According to rev-vdW-DF2, CdSn2Se2Te (space group P3m1, No. 156) has a density of states within about 0.2 eV of the Fermi energy of 0.033 states/eV per atom. According to r²SCAN, LaNi2B2 (space group C2/c) has a density of states within about 0.2 eV of the Fermi energy of 0.477 states/eV per atom. According to r²SCAN+SOC, YRu2GeSi (space group I4mm, No. 107) (biaxial ε∥ = +2%, (001) plane) (remark: doubtful: the average over energy may be far from the value at the Fermi level itself, and can even change the other way) has a density of states within about 0.2 eV of the Fermi energy of 0.434 states/eV per atom. At the TM level, AgBSe2 (space group C2/m, No. 12) shows a density of states within about 0.2 eV of the Fermi energy of 0.305 states/eV per atom. At the HSEsol level, Cr3C (space group Immm, No. 71) shows a density of states within about 0.2 eV of the Fermi energy of 0.577 states/eV per atom and an average band velocity magnitude at EF of 4.508 10⁵ m/s. At the WC level, Ta2Ru (space group P-3m1, No. 164) shows a density of states within about 0.2 eV of the Fermi energy of 0.410 states/eV per atom. At the PBEsol level, Sc2ZnAl3 (space group R-3m, No. 166) shows a density of states within about 0.2 eV of the Fermi energy of 0.736 states/eV per atom, a Voigt–Reuss–Hill shear modulus of 69.57 GPa, a VRH-averaged elastic modulus E of 166.8 GPa, a single-crystal elastic constant C11 of 187.3 GPa, a single-crystal elastic constant C12 of 45.22 GPa and a single-crystal elastic constant C13 of 44.06 GPa. At the PBEsol level, TaRh (space group Cmcm) shows a density of states within about 0.2 eV of the Fermi energy of 0.732 states/eV per atom, an average band velocity magnitude at EF of 3.826 10⁵ m/s, an intraband plasma frequency ωp (isotropic average) of 4.679 eV and an orientationally averaged ρλ figure of merit of 10.53 10⁻¹⁶ Ω m². According to PBEsol, SrTlB2O6 (space group R-3, No. 148) has a density of states within about 0.2 eV of the Fermi energy of 0.485 states/eV per atom, a Voigt–Reuss–Hill shear modulus of 29.36 GPa, a VRH-averaged elastic modulus E of 79.42 GPa, a single-crystal elastic constant C11 of 153.1 GPa, a single-crystal elastic constant C12 of 83.49 GPa and a single-crystal elastic constant C13 of 68.47 GPa. According to LDA, TaRh2 (space group Cmmm, No. 65) has a density of states within about 0.2 eV of the Fermi energy of 0.501 states/eV per atom. According to r²SCAN, NbRh2Al3 (space group P4/mmm, No. 123) (biaxial ε∥ = -1%, (001) plane) has a density of states within about 0.2 eV of the Fermi energy of 0.351 states/eV per atom, an E_strain of 2.690 meV/atom and a mean in-plane stress (negative in compression) of -3.120 GPa. At the SOGGA level, ScHfMo4 (space group F-43m, No. 216) shows a density of states within about 0.2 eV of the Fermi energy of 0.706 states/eV per atom. At the LDA (VWN) level, α-titanium (biaxial ε∥ = -2.4%, (10-10) plane) shows a density of states within about 0.2 eV of the Fermi energy of 1.268 states/eV per atom and an average band velocity magnitude at EF of 2.510 10⁵ m/s. According to revTPSS, HfPdNi2Ge2 (space group P4mm, No. 99) has a density of states within about 0.2 eV of the Fermi energy of 1.022 states/eV per atom. According to r²SCAN, ScIrCu (space group Cmcm, No. 63) has a density of states within about 0.2 eV of the Fermi energy of 0.483 states/eV per atom. At the r²SCAN level, TaRh2Ru (space group P4/mmm, No. 123) (lattice parameters set to TaRh2Ni values) shows a density of states within about 0.2 eV of the Fermi energy of 0.709 states/eV per atom, an average band velocity magnitude at EF of 5.088 10⁵ m/s, an intraband plasma frequency ωp (isotropic average) of 6.390 eV, a free-carrier plasma energy in the ab plane of 6.184 eV, a Drude plasma energy ħω_p along the c axis of 6.783 eV and an orientationally averaged ρλ figure of merit of 6.965 10⁻¹⁶ Ω m². At the BLYP level, chromium(II) sulfide (space group P63/mmc, No. 194) (remark: not the ground state) shows a density of states within about 0.2 eV of the Fermi energy of 0.634 states/eV per atom, an average band velocity magnitude at EF of 3.334 10⁵ m/s, a spin polarization near the Fermi level of 36.32 % and a largest atomic spin magnetic moment of 3.492 Bohr magnetons. Experiment gives CrS (C2/c) an ordered moment of 3.4 μB (for Cr, 77 K). At the r²SCAN+rVV10 level, Ca2PdNiZn (space group Imm2, No. 44) shows a density of states within about 0.2 eV of the Fermi energy of 0.448 states/eV per atom. At the PBEsol level, AuSnSb2 (space group Cmmm, No. 65) (under an applied pressure of 2 GPa) (remark: doubtful) shows a density of states within about 0.2 eV of the Fermi energy of 0.440 states/eV per atom. At the LDA level, Y2Fe2CSi2 (space group C2/m) (at 4.5 GPa) shows a density of states within about 0.2 eV of the Fermi energy of 0.459 states/eV per atom. At the r²SCAN level, NbNi2Ga (space group Fm-3m, No. 225) (lattice parameters set to VNi2Ga values) shows a density of states within about 0.2 eV of the Fermi energy of 0.508 states/eV per atom, an average band velocity magnitude at EF of 3.703 10⁵ m/s and a largest atomic spin magnetic moment of 0.000 Bohr magnetons. According to HSE06, RuAl7 (space group Cmmm) has a density of states within about 0.2 eV of the Fermi energy of 0.392 states/eV per atom. According to HSEsol, MgPt (space group P4/mmm) has a density of states within about 0.2 eV of the Fermi energy of 0.172 states/eV per atom. According to r²SCAN-L, SnGe5Si2 (space group P3m1, No. 156) has a density of states within about 0.2 eV of the Fermi energy of 0.042 states/eV per atom.